DFT results

intermetallic Zr$_{6}$RhAl$_{2}$ in P-62m, #189, mercury-on-aluminum substitution, 1 out of 6; mBEEF; density of states within about 0.4 eV of the Fermi level 1.036 states/eV per atom
Fe5Al8 in I-43m, Au substituting for Al (12-fold site), 1 in 16; DFT (PBEsol); density of states within about 0.4 eV of the Fermi level 0.545 states/eV per atom; spin polarisation near the Fermi level -36.55 %; largest spin moment on one atom 1.916 μB
ordered Pt$_{2}$Ge$_{0.5}$Si$_{0.5}$ in P4/mmm, #123, neutral platinum-on-germanium antisite defect, supercell of 24 atoms; DFT (PBEsol); density of states within about 0.4 eV of the Fermi level 0.387 states/eV per atom
CMo$_{3}$N$_{5}$Nb$_{3}$ in P3m1, #156; hybrid DFT (HSE06); density of states within about 0.4 eV of the Fermi level 0.350 states/eV per atom
ordered Hf$_{1.5}$Zr$_{1.5}$CN$_{2}$ in P3m1, #156, neutral carbon monovacancy (next to 6 Zr), supercell of 36 atoms; DFT (r2SCAN); density of states within about 0.4 eV of the Fermi level 0.262 states/eV per atom
RhPt3Sb8 in R-3, neutral Pt vacancy, 24-atom cell; r2SCAN+rVV10; density of states within about 0.4 eV of the Fermi level 0.388 states/eV per atom
Zr$_{3}$GaC (zirconium gallium carbide) in Cmcm, #63; DFT (PBEsol); density of states within about 0.4 eV of the Fermi level 0.684 states/eV per atom; highest zone-centre vibration of the computed cell 566.8 cm⁻¹
BaIn$_{2}$Sb (barium indium antimonide) in P4mm, #99; BEEF-vdW; density of states within about 0.4 eV of the Fermi level 0.300 states/eV per atom
A15 PdV$_{3}$, hafnium-on-palladium substitution, 1 out of 8; r2SCAN+SOC; density of states within about 0.4 eV of the Fermi level 1.170 states/eV per atom
LiRuBi$_{2}$O$_{6}$ (lithium ruthenium bismuth oxide) in P2$_{1}$/c, #14; DFT (PBEsol) (remark: not the ground state); density of states within about 0.4 eV of the Fermi level 0.344 states/eV per atom; spin polarisation near the Fermi level -7.83 %; largest spin moment on one atom 1.332 μB
HfTiMo2N2 in Pm, neutral B interstitial, 24-atom cell; MS-B86bl; density of states within about 0.4 eV of the Fermi level 0.452 states/eV per atom
famatinite Cu$_{3}$S$_{4}$Sb, aluminum-on-antimony substitution, 1 out of 4; DFT (r2SCAN); density of states within about 0.4 eV of the Fermi level 0.401 states/eV per atom
La$_{3}$Pt$_{4}$Ge$_{4}$ (lanthanum platinum germanide) in Immm, #71, neutral lanthanum interstitial, supercell of 33 atoms; hybrid DFT (HSE06); density of states within about 0.4 eV of the Fermi level 0.434 states/eV per atom
intermetallic Li$_{3}$MnPt$_{4}$Sn$_{4}$ in P-43m, #215; DFT (r2SCAN) (remark: not the ground state); density of states within about 0.4 eV of the Fermi level 0.473 states/eV per atom; spin polarisation near the Fermi level -7.99 %; shear modulus (Hill average) 21.47 GPa; Young's modulus (Hill average) 59.78 GPa; largest spin moment on one atom 4.159 μB; energy of mixing from LiPtSn and MnPtSn in the F-43m structure 0.943 meV/atom
intermetallic Zr$_{2}$V$_{3}$Ru in P6$_{3}$/mmc, #194, hafnium-on-zirconium substitution, 1 out of 12; HSEsol; density of states within about 0.4 eV of the Fermi level 0.686 states/eV per atom
LaO$_{2}$SbY in I4mm, #107, neutral lanthanum-on-yttrium antisite defect, supercell of 25 atoms; MVS; density of states within about 0.4 eV of the Fermi level 0.159 states/eV per atom